DFT results

When NbRuO4 (space group No. 113) is calculated with HISS, the density of states within about 0.4 eV of the Fermi level is 0.250 states/eV per atom.

We ran optB88-vdW on the Sb_Au defect in Au2Nb3 (space group No. 139) (1 out of 10) and found that its density of states within about 0.4 eV of the Fermi level is 0.622 states/eV per atom.

When the W_Zr defect in ordered Hf1.5Zr0.5N (space group No. 164) (1 out of 6) is calculated with r2SCAN+SOC, the density of states within about 0.4 eV of the Fermi level is 0.569 states/eV per atom.

When the Ni_Co defect in CoMg4 (space group No. 15) (1 out of 6) is calculated with DFT-PBEsol, the density of states within about 0.4 eV of the Fermi level is 0.554 states/eV per atom, the spin polarisation near the Fermi level is -29.01 %, the net spin moment of the cell is 4.299 μB and the largest spin moment on one atom is 1.071 μB.

We ran hybrid DFT (HSE06) on Zn9Cu2Ca (space group No. 191) and found that its density of states within about 0.4 eV of the Fermi level is 0.217 states/eV per atom.

When the V_Tl× defect in CuTlF3 (space group No. 140) (30 atoms per supercell) is calculated with DFT-PBEsol (remark: doubtful: the average over energy may be far from the value at the Fermi level itself, and can even change the other way), the density of states within about 0.4 eV of the Fermi level is 0.397 states/eV per atom.

We ran DFT (r2SCAN) on the Ta_Nb× defect in NbTa4Ti2 (space group No. 2) (35 atoms per supercell) and found that its density of states within about 0.4 eV of the Fermi level is 1.319 states/eV per atom.

When the Mg_Ca defect in ZnCa (space group No. 194) (6.25% Mg doping) is calculated with DFT-PBEsol, the density of states within about 0.4 eV of the Fermi level is 0.719 states/eV per atom.